Relaxed structures from a DFT study of Ta on Si's site at the C core of the Lomer edge dislocation in SiC (F-43m)

They can include metastable forms and reference structures, such as a clean host or a free molecule. Learned potentials proposed many of the starting structures, and made any amorphous part.

The defect in the dipole's cell (C280Si279Ta, net moment 1 μB), relaxed in r2SCAN:
560
Lattice="15.3561 -15.482 -1.5404 15.3562 15.482 1.5401 0 0 12.3218" pbc="T T T"
Si 15.323 -13.816 0
C 16.974 -12.724 0
C 13.926 -12.646 0
Si 15.748 -9.397 0
Si 18.826 -9.446 0
Si 12.738 -9.32 0
Si 9.729 -9.208 0
C 20.429 -8.36 -0.001
C 14.276 -8.265 0
C 17.313 -8.306 0
C 8.187 -8.196 0
C 11.27 -8.209 0
Si 6.65 -5.163 0
Si 9.725 -5.163 0
Si 12.733 -5.073 0
Si 15.728 -4.99 0
Si 18.814 -4.95 0
Si 21.945 -4.908 -0.007
Si 25.141 -4.911 -0.006
C 8.187 -4.178 0
C 5.179 -4.06 0
C 11.195 -4.06 0
C 14.161 -3.907 0
C 17.208 -3.861 0.001
C 20.331 -3.791 0.003
C 23.539 -3.776 -0.033
C 26.757 -3.791 0.003
Si 7.039 -1.041 0
Si 9.337 -1.041 0
Si 4.182 -0.677 0
Si 12.194 -0.678 0
Si 1.135 -0.581 0
Si 15.242 -0.581 0
Si 18.337 -0.508 -0.001
Si 28.753 -0.508 -0.002
Si 21.484 -0.335 -0.007
Si 25.607 -0.326 -0.01
C 15.079 -14.901 1.541
Si 14.078 -11.56 1.542
Si 17.125 -11.632 1.541
C 18.76 -10.563 1.54
C 15.667 -10.488 1.541
C 12.678 -10.374 1.541
Si 8.187 -7.184 1.54
Si 11.272 -7.188 1.54
Si 14.286 -7.197 1.54
Si 17.323 -7.194 1.54
Si 20.429 -7.214 1.54
Si 23.543 -7.218 1.54
C 6.641 -6.177 1.54
C 9.734 -6.177 1.54
C 12.776 -6.119 1.54
C 15.785 -6.084 1.54
C 18.864 -6.078 1.54
C 21.982 -6.052 1.54
Si 8.188 -3.176 1.54
Si 5.254 -3.018 1.54
Si 11.122 -3.018 1.54
Si 14.033 -2.822 1.54
Si 17.076 -2.757 1.54
Si 26.887 -2.652 1.54
Si 20.208 -2.649 1.54
Ta 23.562 -2.409 1.54
C 6.773 -2.049 1.54
C 9.602 -2.05 1.54
C 3.936 -1.758 1.541
C 12.44 -1.758 1.54
C 15.451 -1.668 1.54
C 18.524 -1.605 1.54
C 28.567 -1.605 1.54
C 21.617 -1.395 1.54
C 25.484 -1.386 1.54
Si 6.237 1.434 1.54
Si 10.139 1.434 1.54
Si 3.053 1.598 1.54
Si 13.323 1.598 1.54
Si 16.409 1.666 1.54
Si 19.422 1.772 1.54
Si 27.665 1.772 1.54
Si 22.254 2.085 1.54
Si 24.832 2.087 1.54
C 8.187 2.407 1.54
C 4.782 2.654 1.54
C 11.593 2.654 1.54
C 14.758 2.758 1.54
C 17.805 2.836 1.54
C 20.699 3.048 1.54
C 26.389 3.049 1.54
C 23.543 3.323 1.54
Si 6.621 5.941 1.54
Si 9.754 5.94 1.54
Si 12.905 6.036 1.54
Si 15.983 6.085 1.54
Si 18.993 6.162 1.54
Si 22.002 6.274 1.54
C 8.187 7.104 1.54
C 11.302 7.122 1.539
C 14.417 7.176 1.54
C 17.454 7.217 1.54
C 20.46 7.274 1.54
Si 18.998 10.409 1.54
Si 12.917 10.531 1.54
Si 16.004 10.491 1.54
C 14.523 11.621 1.541
C 17.57 11.575 1.54
Si 15.32 -13.817 3.082
C 16.972 -12.724 3.081
C 13.925 -12.646 3.084
Si 15.748 -9.397 3.081
Si 18.826 -9.446 3.081
Si 12.737 -9.32 3.081
Si 9.728 -9.208 3.081
C 20.429 -8.36 3.082
C 14.276 -8.265 3.081
C 17.313 -8.306 3.081
C 8.187 -8.196 3.081
C 11.27 -8.208 3.081
Si 6.65 -5.163 3.081
Si 9.725 -5.163 3.081
Si 12.733 -5.073 3.081
Si 15.728 -4.99 3.081
Si 18.814 -4.95 3.08
Si 21.945 -4.908 3.088
Si 25.14 -4.911 3.087
C 8.187 -4.178 3.081
C 5.179 -4.06 3.081
C 11.195 -4.06 3.081
C 14.161 -3.907 3.08
C 17.208 -3.861 3.08
C 20.331 -3.791 3.078
C 23.539 -3.775 3.113
C 26.756 -3.791 3.077
Si 7.039 -1.041 3.081
Si 9.337 -1.041 3.081
Si 4.182 -0.677 3.081
Si 12.194 -0.678 3.081
Si 1.135 -0.581 3.081
Si 15.242 -0.581 3.081
Si 18.337 -0.508 3.082
Si 28.753 -0.508 3.083
Si 21.484 -0.335 3.088
Si 25.607 -0.326 3.09
C 5.9 0.376 3.081
C 10.476 0.376 3.081
C 2.804 0.516 3.081
C 13.571 0.516 3.081
C 16.653 0.581 3.081
C 19.73 0.697 3.091
C 27.359 0.697 3.091
C 22.718 1.063 3.08
C 24.369 1.066 3.08
Si 8.187 3.575 3.081
Si 4.908 3.759 3.081
Si 11.467 3.759 3.081
Si 14.606 3.85 3.081
Si 17.652 3.921 3.082
Si 20.607 4.1 3.081
Si 26.479 4.101 3.081
Si 23.543 4.287 3.081
C 6.596 4.78 3.081
C 9.778 4.78 3.081
C 12.97 4.919 3.081
C 16.063 4.994 3.081
C 19.052 5.108 3.081
C 22.013 5.269 3.081
C 25.074 5.269 3.081
Si 11.303 8.268 3.081
Si 14.408 8.287 3.081
Si 17.445 8.285 3.081
Si 20.459 8.294 3.08
C 9.75 9.429 3.081
C 12.867 9.404 3.081
C 15.946 9.398 3.081
C 18.954 9.363 3.08
Si 14.658 12.724 3.081
Si 17.7 12.66 3.081
C 16.282 13.814 3.081
C 15.069 -14.905 4.621
Si 14.077 -11.56 4.623
Si 17.124 -11.632 4.622
C 18.76 -10.563 4.622
C 15.667 -10.488 4.622
C 12.678 -10.374 4.621
Si 8.187 -7.184 4.621
Si 11.272 -7.187 4.621
Si 14.286 -7.197 4.621
Si 17.323 -7.194 4.621
Si 20.429 -7.214 4.625
Si 23.543 -7.217 4.623
C 6.641 -6.177 4.621
C 9.734 -6.177 4.621
C 12.777 -6.119 4.621
C 15.786 -6.083 4.621
C 18.864 -6.078 4.621
C 21.979 -6.055 4.628
Si 8.188 -3.175 4.621
Si 5.252 -3.018 4.621
Si 11.124 -3.017 4.621
Si 14.039 -2.822 4.621
Si 17.092 -2.758 4.62
Si 20.249 -2.667 4.618
Si 26.837 -2.668 4.618
Si 23.536 -2.525 4.622
C 6.772 -2.05 4.621
C 9.603 -2.05 4.621
C 3.932 -1.759 4.621
C 12.444 -1.759 4.621
C 15.461 -1.67 4.62
C 18.554 -1.61 4.619
C 28.534 -1.609 4.619
C 21.759 -1.475 4.617
C 25.329 -1.473 4.614
Si 6.237 1.434 4.621
Si 10.139 1.434 4.621
Si 3.051 1.598 4.621
Si 13.325 1.598 4.621
Si 16.411 1.665 4.622
Si 19.424 1.771 4.627
Si 27.663 1.771 4.627
Si 22.253 2.085 4.621
Si 24.832 2.086 4.621
C 8.187 2.407 4.621
C 4.781 2.654 4.621
C 11.594 2.654 4.621
C 14.759 2.758 4.622
C 17.806 2.837 4.625
C 20.699 3.049 4.622
C 26.388 3.049 4.622
C 23.543 3.322 4.621
Si 6.621 5.941 4.622
Si 9.754 5.94 4.622
Si 12.905 6.036 4.622
Si 15.983 6.085 4.622
Si 18.993 6.162 4.621
Si 22.002 6.274 4.621
C 8.187 7.104 4.622
C 11.302 7.122 4.622
C 14.417 7.176 4.621
C 17.454 7.217 4.621
C 20.461 7.274 4.621
Si 18.998 10.409 4.621
Si 12.917 10.531 4.621
Si 16.004 10.491 4.621
C 14.523 11.621 4.62
C 17.57 11.575 4.621
Si 15.315 -13.82 6.161
C 13.918 -12.651 6.161
C 16.969 -12.726 6.161
Si 15.749 -9.396 6.161
Si 18.826 -9.446 6.162
Si 12.737 -9.319 6.161
Si 9.728 -9.207 6.161
C 20.429 -8.359 6.164
C 14.276 -8.265 6.161
C 17.314 -8.305 6.161
C 8.187 -8.195 6.161
C 11.27 -8.208 6.161
Si 6.649 -5.162 6.161
Si 9.726 -5.162 6.161
Si 12.734 -5.072 6.161
Si 15.731 -4.989 6.161
Si 18.819 -4.95 6.161
Si 21.961 -4.884 6.159
Si 25.125 -4.884 6.159
C 8.187 -4.178 6.161
C 5.178 -4.059 6.161
C 11.196 -4.059 6.161
C 14.163 -3.907 6.161
C 17.214 -3.86 6.161
C 20.337 -3.793 6.16
C 26.749 -3.792 6.16
C 23.543 -3.694 6.159
Si 7.038 -1.041 6.161
Si 9.337 -1.041 6.161
Si 4.178 -0.678 6.161
Si 12.197 -0.678 6.161
Si 1.127 -0.583 6.161
Si 15.248 -0.583 6.161
Si 18.352 -0.515 6.161
Si 28.735 -0.514 6.161
Si 21.544 -0.362 6.161
Si 25.541 -0.362 6.161
C 5.898 0.376 6.161
C 10.477 0.376 6.161
C 2.8 0.514 6.161
C 13.575 0.514 6.161
C 16.662 0.577 6.161
C 19.756 0.677 6.161
C 27.331 0.676 6.161
C 22.724 1.067 6.161
C 24.362 1.068 6.161
Si 8.188 3.574 6.162
Si 4.907 3.759 6.162
Si 11.468 3.759 6.162
Si 14.607 3.85 6.162
Si 17.653 3.921 6.163
Si 20.608 4.101 6.162
Si 26.478 4.101 6.162
Si 23.543 4.287 6.161
C 6.596 4.78 6.162
C 9.779 4.78 6.162
C 12.971 4.919 6.162
C 16.064 4.994 6.162
C 19.052 5.108 6.162
C 22.013 5.269 6.161
C 25.073 5.269 6.161
Si 11.302 8.268 6.165
Si 14.408 8.288 6.161
Si 17.445 8.285 6.161
Si 20.459 8.295 6.161
C 9.753 9.428 6.169
C 12.867 9.405 6.161
C 15.945 9.399 6.161
C 18.954 9.363 6.161
Si 14.639 12.723 6.161
Si 17.693 12.66 6.161
C 16.27 13.812 6.161
C 15.069 -14.905 7.701
Si 14.077 -11.56 7.699
Si 17.124 -11.633 7.701
C 18.759 -10.564 7.701
C 15.667 -10.488 7.7
C 12.678 -10.374 7.701
Si 8.187 -7.183 7.701
Si 11.272 -7.187 7.701
Si 14.287 -7.196 7.701
Si 17.325 -7.193 7.701
Si 20.433 -7.207 7.701
Si 23.544 -7.211 7.701
C 6.641 -6.177 7.701
C 9.734 -6.177 7.701
C 12.777 -6.119 7.701
C 15.787 -6.083 7.701
C 18.867 -6.076 7.701
C 21.989 -6.038 7.701
Si 8.188 -3.175 7.701
Si 5.251 -3.017 7.701
Si 11.124 -3.017 7.701
Si 14.04 -2.822 7.701
Si 17.095 -2.759 7.701
Si 20.254 -2.668 7.701
Si 26.832 -2.668 7.701
Si 23.542 -2.533 7.701
C 6.771 -2.05 7.701
C 9.603 -2.05 7.701
C 3.93 -1.759 7.701
C 12.445 -1.759 7.701
C 15.464 -1.671 7.701
C 18.558 -1.612 7.701
C 28.529 -1.612 7.701
C 21.769 -1.48 7.701
C 25.317 -1.48 7.701
Si 6.235 1.434 7.701
Si 10.141 1.433 7.701
Si 3.049 1.597 7.701
Si 13.327 1.597 7.701
Si 16.416 1.663 7.701
Si 19.435 1.761 7.701
Si 27.651 1.76 7.701
Si 22.253 2.085 7.701
Si 24.832 2.085 7.701
C 8.187 2.406 7.701
C 4.78 2.653 7.701
C 11.595 2.653 7.701
C 14.762 2.756 7.701
C 17.812 2.832 7.701
C 20.7 3.048 7.701
C 26.386 3.048 7.701
C 23.543 3.321 7.701
Si 6.621 5.941 7.702
Si 9.754 5.941 7.702
Si 12.905 6.036 7.703
Si 15.982 6.086 7.702
Si 18.993 6.163 7.701
Si 22.002 6.275 7.701
C 8.188 7.105 7.703
C 11.302 7.122 7.704
C 14.417 7.177 7.702
C 17.454 7.217 7.702
C 20.461 7.274 7.701
Si 18.997 10.409 7.701
Si 12.912 10.532 7.701
Si 16 10.492 7.701
C 14.517 11.622 7.701
C 17.568 11.575 7.701
Si 15.32 -13.817 9.24
C 16.972 -12.725 9.241
C 13.924 -12.646 9.238
Si 15.748 -9.396 9.241
Si 18.826 -9.446 9.24
Si 12.738 -9.319 9.241
Si 9.729 -9.208 9.241
C 20.429 -8.36 9.239
C 14.277 -8.265 9.241
C 17.314 -8.305 9.241
C 8.187 -8.196 9.241
C 11.27 -8.208 9.241
Si 6.649 -5.162 9.242
Si 9.726 -5.162 9.242
Si 12.734 -5.072 9.242
Si 15.731 -4.989 9.242
Si 18.819 -4.95 9.242
Si 21.961 -4.885 9.243
Si 25.125 -4.884 9.243
C 8.187 -4.178 9.242
C 5.178 -4.059 9.242
C 11.196 -4.059 9.242
C 14.163 -3.907 9.242
C 17.214 -3.86 9.242
C 20.337 -3.792 9.243
C 26.749 -3.792 9.243
C 23.543 -3.694 9.243
Si 7.038 -1.041 9.241
Si 9.337 -1.041 9.242
Si 4.178 -0.678 9.242
Si 12.197 -0.678 9.242
Si 1.127 -0.583 9.242
Si 15.248 -0.583 9.242
Si 18.352 -0.515 9.242
Si 28.735 -0.514 9.241
Si 21.544 -0.363 9.241
Si 25.541 -0.362 9.241
C 5.898 0.376 9.242
C 10.477 0.376 9.242
C 2.8 0.514 9.242
C 13.575 0.514 9.242
C 16.662 0.577 9.242
C 19.756 0.677 9.241
C 27.331 0.676 9.241
C 22.724 1.067 9.241
C 24.362 1.068 9.242
Si 8.188 3.574 9.241
Si 4.907 3.759 9.241
Si 11.468 3.758 9.241
Si 14.607 3.849 9.241
Si 17.653 3.921 9.239
Si 20.608 4.101 9.241
Si 26.478 4.101 9.241
Si 23.543 4.287 9.241
C 6.596 4.779 9.241
C 9.779 4.779 9.241
C 12.972 4.917 9.241
C 16.064 4.994 9.24
C 19.053 5.108 9.241
C 22.013 5.269 9.241
C 25.073 5.269 9.241
Si 11.298 8.274 9.242
Si 14.406 8.288 9.241
Si 17.444 8.286 9.241
Si 20.459 8.295 9.241
C 9.743 9.445 9.242
C 12.864 9.406 9.242
C 15.943 9.399 9.242
C 18.953 9.363 9.242
Si 14.636 12.723 9.241
Si 17.691 12.66 9.242
C 16.268 13.812 9.242
C 15.079 -14.901 10.781
Si 14.079 -11.56 10.78
Si 17.125 -11.632 10.781
C 18.76 -10.563 10.781
C 15.667 -10.488 10.781
C 12.679 -10.374 10.781
Si 8.187 -7.184 10.782
Si 11.272 -7.188 10.782
Si 14.286 -7.197 10.781
Si 17.323 -7.194 10.781
Si 20.428 -7.214 10.778
Si 23.543 -7.217 10.779
C 6.641 -6.177 10.782
C 9.734 -6.177 10.782
C 12.777 -6.119 10.782
C 15.786 -6.083 10.781
C 18.864 -6.078 10.781
C 21.979 -6.055 10.775
Si 8.188 -3.175 10.782
Si 5.252 -3.018 10.782
Si 11.124 -3.017 10.782
Si 14.039 -2.822 10.782
Si 17.092 -2.758 10.783
Si 20.249 -2.667 10.785
Si 26.837 -2.668 10.784
Si 23.536 -2.525 10.78
C 6.772 -2.05 10.782
C 9.603 -2.05 10.782
C 3.931 -1.759 10.782
C 12.444 -1.759 10.782
C 15.461 -1.67 10.782
C 18.554 -1.61 10.783
C 28.534 -1.609 10.783
C 21.759 -1.475 10.785
C 25.329 -1.473 10.789
Si 6.236 1.434 10.782
Si 10.139 1.434 10.782
Si 3.051 1.597 10.781
Si 13.325 1.598 10.781
Si 16.411 1.665 10.781
Si 19.424 1.771 10.776
Si 27.663 1.771 10.775
Si 22.253 2.085 10.782
Si 24.832 2.086 10.781
C 8.187 2.406 10.782
C 4.781 2.654 10.782
C 11.594 2.654 10.782
C 14.759 2.757 10.781
C 17.806 2.837 10.778
C 20.699 3.049 10.78
C 26.388 3.049 10.78
C 23.543 3.322 10.782
Si 6.621 5.941 10.781
Si 9.754 5.941 10.781
Si 12.905 6.036 10.78
Si 15.982 6.085 10.781
Si 18.993 6.162 10.781
Si 22.002 6.274 10.781
C 8.188 7.105 10.78
C 11.302 7.122 10.779
C 14.417 7.177 10.781
C 17.454 7.217 10.781
C 20.46 7.274 10.782
Si 18.997 10.409 10.782
Si 12.912 10.532 10.782
Si 16.001 10.492 10.782
C 14.517 11.622 10.782
C 17.568 11.575 10.782
C 5.9 0.376 12.322
C 10.476 0.376 12.322
C 2.804 0.516 12.322
C 13.571 0.516 12.322
C 16.653 0.581 12.321
C 19.73 0.697 12.311
C 27.359 0.696 12.311
C 22.718 1.063 12.322
C 24.369 1.066 12.323
Si 8.188 3.574 12.322
Si 4.908 3.759 12.322
Si 11.467 3.759 12.322
Si 14.606 3.85 12.321
Si 17.652 3.921 12.32
Si 20.607 4.1 12.321
Si 26.479 4.101 12.321
Si 23.543 4.287 12.322
C 6.596 4.78 12.321
C 9.778 4.78 12.321
C 12.97 4.919 12.321
C 16.063 4.994 12.321
C 19.052 5.107 12.322
C 22.013 5.269 12.322
C 25.074 5.269 12.322
Si 11.303 8.268 12.318
Si 14.408 8.287 12.322
Si 17.445 8.285 12.322
Si 20.459 8.294 12.322
C 9.753 9.428 12.315
C 12.867 9.404 12.322
C 15.945 9.398 12.322
C 18.954 9.363 12.322
Si 14.639 12.723 12.323
Si 17.693 12.66 12.322
C 16.27 13.812 12.322
